Q: What does r²SCAN+rVV10 give for one N2 molecule in a-BN (sp²) (at one cell's bottleneck, in a ring of 8 B and 8 N atoms, centred 2.1 Å from the nearest atom of the undisturbed glass, closest contact N to B 1.97 Å, at the transition state) (remark: the glass is a bond-switching model; for the intact gas, which may also react with the glass)?
A: The rigid-host harmonic ω_max of the guest is 2350 cm^-1, the harmonic wavenumber ν̃ of the 2nd highest guest mode in a rigid glass matrix is 390 cm^-1, the harmonic wavenumber ν̃ of the 3rd highest guest mode in a rigid glass matrix is 360 cm^-1, the 4th highest harmonic frequency of the guest (host atoms fixed) is 220 cm^-1 and the 5th highest harmonic frequency of the guest (host atoms fixed) is 170 cm^-1.

Task: estimate the r²SCAN-D4//ωB97X-D3(BJ) result for SiH₂Cl₂ + SiHCl₃ → SiHCl₂SiCl₃ + H₂ (silylation, gas phase) (remark: not checked against measurements).
Answer: ΔH‡(298 K) relative to separated reactants on the singlet surface 249.3 kJ mol⁻¹

Q: What does transition-state theory on rev-vdW-DF2//r²SCAN+rVV10 give for the reaction O-H* + MoCl5 → O-MoCl4* + HCl at a full inhibitor layer of (3-aminopropyl)triethoxysilane (bound by APTES + H* → SiC7H18NO2* + C2H6O; 1.4 per nm²), less one molecule per cell, on a-SiO₂ with a surface OH coverage of 4.1 per nm² (1.45 nm² periodic slab, gas held at 10 Pa) (remark: not checked against measurements; an unconfirmed saddle; one patch of a glass that a learned potential made; the separated products may be too high; the slab has a lower form; with estimated vibrations)?
A: The log10 of the net rate per site in s⁻¹ at 250 °C, for this reaction in the absence of competing ones is 1.6, the log10 of the net rate per site in s⁻¹ at 400 °C, for this reaction in the absence of competing ones is 1.0 and the log10 of the net rate per site in s⁻¹ at 550 °C, for this reaction in the absence of competing ones is 0.7.

Task: estimate the GGA-PBEsol result for tetragonal LaOs₄B₄ (#86) (DFT-r2SCAN optimised crystal structure).
Answer: Sharvin conductance per unit area through the (001) plane 0.429 ×10¹⁵ S/m², Sharvin conductance per unit area through the (100) plane 0.336 ×10¹⁵ S/m², Sharvin conductance per unit area through the (110) plane 0.338 ×10¹⁵ S/m², Sharvin conductance per unit area through the (101) plane 0.408 ×10¹⁵ S/m² and Sharvin conductance per unit area through the (111) plane 0.394 ×10¹⁵ S/m²

Q: What does ωB97X-D3(BJ) give for the activated complex through which SnCl₄ and Al(C₂H₅)₃ exchange ligands in the gas phase to form Sn(C₂H₅)Cl₃ and Al(C₂H₅)₂Cl (along the singlet reaction coordinate)?
A: The absolute frequency of the imaginary mode is 68 cm^-1 and the Hirshfeld charge of the first reactant fragment is 0.17 e.

Q: What does r²SCAN+rVV10 give for the reaction O-H* + Ru(tmm)(CO)3 → O-Ru(CO)3(tmm·H)* (Ru(tmm)(CO)3 = tricarbonyl(trimethylenemethane)ruthenium) at a full inhibitor layer of acetylacetone (enol) (bound by Hacac + OH* → C5H7O2* + H2O; 3.0 per nm²), less one molecule per cell, on hydroxylated monoclinic ZrO2(-111), with 4.5 bridging OH per nm² (1.33 nm² cell) (remark: the reference layer relaxed to a lower form)?
A: The Bader charge of the reacting O atom at the transition state is -1.21 e, the Bader charge of the reacting H atom at the transition state is 0.33 e, the Bader charge of the reacting Ru atom at the transition state is 0.98 e and the Bader charge of the reacting C atom at the transition state is -0.20 e.

Task: estimate the PBEsol on HSE06 geometries result for a vacancy–P defect pair (V_N–P_Si) in beta-Si₃N₄ (charge -3, spin 1/2, on the N site with 3 Si at a mean 1.74 Å, about Cs symmetry, nucleus: P with 2 Si at 2.16 Å, part of the defect and with the most spin) (remark: its atoms moved far from the named sites).
Answer: ∫(ρ↑ − ρ↓) dV over the atom's Voronoi cell 0.486 electrons

Task: estimate the LAK on r²SCAN geometries result for a Zn atom (bonded to 4 O; 2.81 Å from the defect) at an O vacancy holding two H (charge +2; as one H on metal and a hydroxyl; the missing O was bonded to 1 Ga and 2 Zn; nearest metals Ga at 1.8 Å, Zn at 2.5 Å, Zn at 2.8 Å, In at 3.1 Å and Ga at 3.7 Å) in a-InGaZnO₄ (low density, 4.75 g/cc) (remark: such values missed their lab check; a learned potential made the glass).
Answer: zinc-67 quadrupolar coupling C_Q 25.9 MHz

Task: estimate the r2SCAN meta-GGA result for N on O's site in amorphous Ga-Zn oxide (Ga:Zn = 5:1) (charge -1, as a nitride ion, with N bonded to Ga at 1.88 Å, Ga at 1.92 Å, Ga at 1.94 Å, Zn at 2.11 Å) (remark: a learned potential made the glass).
Answer: wavenumber of the highest harmonic normal mode of the defect in a frozen host 738 cm^-1 and Bader partial charge on that nitrogen -1.62 e

Q: What does r2SCAN meta-GGA give for a Ga atom (bonded to 4 O; 3.92 Å from the defect) at an O vacancy (charge 0; the missing O was bonded to 4 Zn; nearest metals Zn at 1.5 Å, Zn at 1.8 Å, Zn at 1.9 Å, Zn at 2.8 Å and Zn at 3.3 Å) in amorphous In-Ga-Zn oxide (In:Ga:Zn = 1:1:4) (remark: such values missed their lab check; a learned potential made the glass)?
A: The quadrupole interaction constant C_Q of the ⁷¹Ga nucleus is -13.1 MHz and the quadrupolar asymmetry parameter η_Q is 0.82.

Q: What does PBEsol on r²SCAN geometries give for vacancy-mediated migration of Si in trigonal Ta₂C (#164) (Ta-site substitutional–vacancy pair, vacancy also on the Ta site) (remark: not checked against measurements; activation energies built on it missed their lab check)?
A: The in-plane migration barrier, (001) plane is 3.43 eV, the upper bound on the barrier to 3D long-range migration, E_m is 4.96 eV and the highest saddle-point energy for solute jumps, relative to the most stable solute–vacancy pair is 3.43 eV.

Q: What does transition-state theory on rev-vdW-DF2//r²SCAN+rVV10 give for the reaction O-H* + MoCl5 → O-MoCl4* + HCl at a full inhibitor layer of pyrrole (bound by pyrrole + OH* → C4H4N* + H2O; 2.7 per nm²) on amorphous Al2O3 with 7.2 OH per nm² (1.11 nm² cell, gas at 10 Pa) (remark: not checked against measurements; from a constrained structure, not a true saddle; one patch of a glass that a learned potential made; the separated products may be too high; the slab has a lower form; the true top may be higher; with estimated vibrations)?
A: The log10 of the net rate per site in s⁻¹ at 250 °C, for this reaction in the absence of competing ones is 4.1, the log10 of the net rate per site in s⁻¹ at 400 °C, for this reaction in the absence of competing ones is 3.3 and the log10 of the net rate per site in s⁻¹ at 550 °C, for this reaction in the absence of competing ones is 2.4.